Calculated properties

Calculations on the initial uptake of MoO2Cl2 after the inhibitor 3-hexyne (100 Pa; a layer with a one-molecule gap in each cell wherever it stays) on bare Pt(111) versus amorphous HfO2 with 6.7 OH per nm² (precursor at 10 Pa) with transition-state theory on rev-vdW-DF2//r²SCAN+rVV10 (no better than guessing on published processes) (remark: this method missed its lab check on sticking probabilities; first steps on ideal surfaces, not a film's selectivity; one patch of a glass that a learned potential made; the limits are for a further step that takes 1 s or no time; this approach missed its lab check on selectivity; uptake on Pt(111) is rough) yield a lower limit of log_10[R_uptake(Pt(111))/R_uptake(HfO2)] at 250 °C of -7.2, a lower limit of log_10[R_uptake(Pt(111))/R_uptake(HfO2)] at 400 °C of -9.4, a lower limit of log_10[R_uptake(Pt(111))/R_uptake(HfO2)] at 550 °C of -10.4, an upper estimate of log10 of the uptake rate on Pt(111) relative to HfO2 at 250 °C of 0.0, an upper estimate of log10 of the uptake rate on Pt(111) relative to HfO2 at 400 °C of 0.1 and an upper estimate of log10 of the uptake rate on Pt(111) relative to HfO2 at 550 °C of 0.3.